First-principles data

Y₃Ni₄B₄C₃ (I4/mmm) / DFT-r2SCAN / free-carrier plasma frequency: 3.2 eV / rms Fermi velocity √⟨v_F²⟩: 0.37 ×10⁶ m/s / logarithmic average phonon frequency ω_log: 31 meV / λ-weighted rms phonon frequency √⟨ω²⟩: 44 meV / λ⟨(ħω)²⟩: 630 meV² / median phonon energy weighted by α²F(ω)/ω: 26 meV
BaGe6 (Cmcm) / DFT-r2SCAN / a-axis plasma energy: 7.3 eV / ħω_p,b: 1.8 eV / ħω_p,c: 1.8 eV
Ni3Sn-type LaAl₃ / DFT-r2SCAN / free-carrier plasma frequency: 3.5 eV / rms Fermi velocity √⟨v_F²⟩: 0.55 ×10⁶ m/s / logarithmic average phonon frequency ω_log: 22 meV / λ-weighted rms phonon frequency √⟨ω²⟩: 26 meV / λ⟨(ħω)²⟩: 190 meV² / median phonon energy weighted by α²F(ω)/ω: 24 meV
HfCuSn (P63mc) / DFT-r2SCAN / free-carrier plasma frequency: 3.2 eV / rms Fermi velocity √⟨v_F²⟩: 0.49 ×10⁶ m/s / logarithmic average phonon frequency ω_log: 12 meV / λ-weighted rms phonon frequency √⟨ω²⟩: 14 meV / λ⟨(ħω)²⟩: 56 meV² / median phonon energy weighted by α²F(ω)/ω: 12 meV
AlB2-type HfB₂ (P6/mmm) / PBEsol with spin–orbit coupling / a-axis plasma energy: 4.6 eV / ħω_p,c: 4.3 eV
Ru₂B₃ (P6₃/mmc) / DFT-r2SCAN / a-axis plasma energy: 5.2 eV / ħω_p,c: 4.3 eV
ordered Hf₀.₅Ti₀.₅N (R-3m) / PBEsol with spin–orbit coupling / free-carrier plasma frequency: 7.2 eV / rms Fermi velocity √⟨v_F²⟩: 0.74 ×10⁶ m/s / D(EF) including both spins: 0.38 per eV per atom / Eliashberg coupling constant λ: 0.69 / λtr: 0.91 / energy below which phonons contribute 50% of the transport coupling constant λtr: 27 meV
BaPtSb (P-6m2) / PBEsol with spin–orbit coupling / free-carrier plasma frequency: 4.2 eV / rms Fermi velocity √⟨v_F²⟩: 0.50 ×10⁶ m/s / D(EF) including both spins: 0.76 per eV per atom / Eliashberg coupling constant λ: 0.87 / λtr: 0.92 / energy below which phonons contribute 50% of the transport coupling constant λtr: 6.2 meV
Sc₃Zr₃IrTe₂ (P-62m) / PBEsol with spin–orbit coupling / free-carrier plasma frequency: 2.8 eV / rms Fermi velocity √⟨v_F²⟩: 0.29 ×10⁶ m/s / D(EF) including both spins: 0.74 per eV per atom / Eliashberg coupling constant λ: 0.48 / λtr: 0.62 / energy below which phonons contribute 50% of the transport coupling constant λtr: 13 meV
LaNi₂GeAs (P4/nmm) / DFT-r2SCAN / free-carrier plasma frequency: 4.4 eV / rms Fermi velocity √⟨v_F²⟩: 0.51 ×10⁶ m/s / logarithmic average phonon frequency ω_log: 12 meV / λ-weighted rms phonon frequency √⟨ω²⟩: 16 meV / λ⟨(ħω)²⟩: 110 meV² / median phonon energy weighted by α²F(ω)/ω: 12 meV
YbCdPb (P-62m) / DFT-r2SCAN / a-axis plasma energy: 1.6 eV / ħω_p,c: 2.0 eV
ScMgPd₂ (P4/mmm) / DFT-r2SCAN / a-axis plasma energy: 6.0 eV / ħω_p,c: 6.6 eV
TiW (Amm2) / DFT-r2SCAN / a-axis plasma energy: 4.1 eV / ħω_p,b: 5.1 eV / ħω_p,c: 4.3 eV
Ti6Ni7Ga16 (Fm-3m) / DFT-r2SCAN / free-carrier plasma frequency: 2.0 eV / rms Fermi velocity √⟨v_F²⟩: 0.25 ×10⁶ m/s / logarithmic average phonon frequency ω_log: 12 meV / λ-weighted rms phonon frequency √⟨ω²⟩: 15 meV / λ⟨(ħω)²⟩: 78 meV² / median phonon energy weighted by α²F(ω)/ω: 11 meV
YRhB₄ (Pbam) / DFT-PBEsol / free-carrier plasma frequency: 3.0 eV / rms Fermi velocity √⟨v_F²⟩: 0.40 ×10⁶ m/s / D(EF) including both spins: 0.22 per eV per atom / Eliashberg coupling constant λ: 0.41 / λtr: 0.41 / energy below which phonons contribute 50% of the transport coupling constant λtr: 49 meV
1H-CaAlSi / DFT-r2SCAN / free-carrier plasma frequency: 4.3 eV / rms Fermi velocity √⟨v_F²⟩: 0.71 ×10⁶ m/s / D(EF) including both spins: 0.32 per eV per atom / Eliashberg coupling constant λ: 0.85 / λtr: 0.78 / energy below which phonons contribute 50% of the transport coupling constant λtr: 8.2 meV
Nb₂W₃Mo₂ (R-3m) / DFT-r2SCAN / free-carrier plasma frequency: 6.6 eV / rms Fermi velocity √⟨v_F²⟩: 0.80 ×10⁶ m/s / logarithmic average phonon frequency ω_log: 21 meV / λ-weighted rms phonon frequency √⟨ω²⟩: 23 meV / λ⟨(ħω)²⟩: 120 meV² / median phonon energy weighted by α²F(ω)/ω: 22 meV
BaAl2Si2 (Cmcm) / DFT-r2SCAN / a-axis plasma energy: 2.5 eV / ħω_p,b: 2.4 eV / ħω_p,c: 1.8 eV
TaW3 (Fm-3m) / DFT-r2SCAN / free-carrier plasma frequency: 7.1 eV / rms Fermi velocity √⟨v_F²⟩: 0.90 ×10⁶ m/s / logarithmic average phonon frequency ω_log: 18 meV / λ-weighted rms phonon frequency √⟨ω²⟩: 20 meV / λ⟨(ħω)²⟩: 81 meV² / median phonon energy weighted by α²F(ω)/ω: 20 meV
ScTe₄ (P4/mcc) / PBEsol with spin–orbit coupling / free-carrier plasma frequency: 3.1 eV / rms Fermi velocity √⟨v_F²⟩: 0.56 ×10⁶ m/s / D(EF) including both spins: 0.36 per eV per atom / Eliashberg coupling constant λ: 0.42 / λtr: 0.42 / energy below which phonons contribute 50% of the transport coupling constant λtr: 10 meV
Sc₅AsSe₄ (Immm) / DFT-r2SCAN / free-carrier plasma frequency: 5.2 eV / rms Fermi velocity √⟨v_F²⟩: 0.62 ×10⁶ m/s / logarithmic average phonon frequency ω_log: 15 meV / λ-weighted rms phonon frequency √⟨ω²⟩: 18 meV / λ⟨(ħω)²⟩: 190 meV² / median phonon energy weighted by α²F(ω)/ω: 15 meV
TmNi₄P₂ (P4₂/mnm) / DFT-r2SCAN / free-carrier plasma frequency: 2.7 eV / rms Fermi velocity √⟨v_F²⟩: 0.23 ×10⁶ m/s / D(EF) including both spins: 0.66 per eV per atom / Eliashberg coupling constant λ: 0.31 / λtr: 0.33 / energy below which phonons contribute 50% of the transport coupling constant λtr: 21 meV
Sc₄Bi₃Te (Cmmm) / PBEsol with spin–orbit coupling / free-carrier plasma frequency: 3.4 eV / rms Fermi velocity √⟨v_F²⟩: 0.56 ×10⁶ m/s / logarithmic average phonon frequency ω_log: 14 meV / λ-weighted rms phonon frequency √⟨ω²⟩: 18 meV / λ⟨(ħω)²⟩: 72 meV² / median phonon energy weighted by α²F(ω)/ω: 20 meV
HfPdPtAu (I-4m2) / PBEsol with spin–orbit coupling / free-carrier plasma frequency: 4.6 eV / rms Fermi velocity √⟨v_F²⟩: 0.67 ×10⁶ m/s / logarithmic average phonon frequency ω_log: 14 meV / λ-weighted rms phonon frequency √⟨ω²⟩: 15 meV / λ⟨(ħω)²⟩: 35 meV² / median phonon energy weighted by α²F(ω)/ω: 14 meV
BaCu2Sb2 (P4/nmm) / DFT-r2SCAN / a-axis plasma energy: 5.3 eV / ħω_p,c: 2.4 eV
Li₅Tl₂ (R-3m) / DFT-r2SCAN / free-carrier plasma frequency: 5.8 eV / rms Fermi velocity √⟨v_F²⟩: 0.85 ×10⁶ m/s / D(EF) including both spins: 0.33 per eV per atom / Eliashberg coupling constant λ: 0.59 / λtr: 0.59 / energy below which phonons contribute 50% of the transport coupling constant λtr: 6.0 meV
SrSn (Cmcm) / PBEsol with spin–orbit coupling / free-carrier plasma frequency: 2.8 eV / rms Fermi velocity √⟨v_F²⟩: 0.47 ×10⁶ m/s / logarithmic average phonon frequency ω_log: 10 meV / λ-weighted rms phonon frequency √⟨ω²⟩: 12 meV / λ⟨(ħω)²⟩: 37 meV² / median phonon energy weighted by α²F(ω)/ω: 11 meV
Sn2Se3 (P-3m1) / PBEsol with spin–orbit coupling / free-carrier plasma frequency: 3.4 eV / rms Fermi velocity √⟨v_F²⟩: 0.56 ×10⁶ m/s / logarithmic average phonon frequency ω_log: 8.7 meV / λ-weighted rms phonon frequency √⟨ω²⟩: 11 meV / λ⟨(ħω)²⟩: 86 meV² / median phonon energy weighted by α²F(ω)/ω: 8.5 meV
Mg3Ir (P63cm) / PBEsol with spin–orbit coupling / a-axis plasma energy: 4.2 eV / ħω_p,c: 3.9 eV
La₂NiSb₄ (P-4m2) / DFT-r2SCAN / a-axis plasma energy: 4.3 eV / ħω_p,c: 1.1 eV
LaMn₂Ge₂ (I4/mmm) / DFT-PBEsol / plasma frequency per spin channel: 1.1 eV / N(EF) per spin: 0.50 per eV per atom / λep in each spin channel: 0.47 / λtr (each spin): 0.50
Zr₃NiO (Cmcm) / DFT-r2SCAN / free-carrier plasma frequency: 3.3 eV / rms Fermi velocity √⟨v_F²⟩: 0.33 ×10⁶ m/s / D(EF) including both spins: 0.62 per eV per atom / Eliashberg coupling constant λ: 0.64 / λtr: 0.68 / energy below which phonons contribute 50% of the transport coupling constant λtr: 17 meV